With r2SCAN+rVV10, we obtain for a free-standing (011) film of 8 cation layers cut from polar orthorhombic (Pca21) HfO2 (polar axis c, bare) (remark: not checked against measurements; it may have no barrier to the lower form; only metastable) a mean M–(μ_2-O) bond distance on the face with negative bound charge of 2.00 angstrom, a mean Bader charge q_B of oxygen with 2 cation neighbours at the negatively polarised face of -1.25 e, a mean M–(μ_3-O) bond distance on the face with negative bound charge of 2.10 angstrom and a mean Bader charge q_B of oxygen with 3 cation neighbours at the negatively polarised face of -1.30 e. With r2SCAN+rVV10, we obtain for an antipolar o-Hf0.5Zr0.5O2 (001) film (Pbca, freestanding, 2 cation layers thick) (indexed on a 10.0 × 5.2 × 5.1 Å cell, Hf and Zr in alternate planes, bare) (remark: not checked against measurements; the film left that phase as it relaxed, and what it became depends on the search) a mean cation–O bond length for 2-coordinate O at the surface of 1.97 angstrom, an average net atomic charge (Bader) of surface oxygen with 2 cation neighbors of -1.25 e, a mean cation–O bond length for 3-coordinate O at the surface of 2.13 angstrom, an average net atomic charge (Bader) of surface oxygen with 3 cation neighbors of -1.34 e, a mean cation–O bond length for 4-coordinate O at the surface of 2.19 angstrom and an average net atomic charge (Bader) of surface oxygen with 4 cation neighbors of -1.37 e.